Crystal	Space group	Case	Method	Remark	Result
Mo₂Rh₂Pt₅ (100)	C2/m, monoclinic	4.1 Å film	r2SCAN+SOC	-	calculated E_gap 0.0 eV
NbNiSi	Imma	-	GGA-PBEsol	-	N(E) within ~0.4 eV of E_F 0.648 states/eV per atom
Ba5CaMg4	P4/mmm	(101) surface, 12.7 Å film	AM05	doubtful	N(E) within ~0.2 eV of E_F 0.975 states/eV per atom
InGa₃P₃As	Amm2, orthorhombic	neutral V_As, 32-atom cell	r²SCAN	-	mean outward displacement of first-shell atoms from the defect site -0.066 Å; largest atomic shift in the host crystal 0.497 Å
Pt₂Te	P6₃/mmc, hexagonal	I_Te, 1 in 8	WC	-	N(E) within ~0.4 eV of E_F 0.486 states/eV per atom
Ti4GaC2S	P-6m2	(11-20) surface, 6.2 Å film	r²SCAN	-	N(E) within ~0.2 eV of E_F 0.520 states/eV per atom
AgGaP₂Se₄S₂	C2, monoclinic	-	r²SCAN	-	harmonic mean of the directional hole effective masses 1.026 m_e; median optical transition energy 5.153 eV
Ti6CSb2	P-62m	B substituting for C, 1 in 6	r²SCAN	-	N(E) within ~0.4 eV of E_F 0.823 states/eV per atom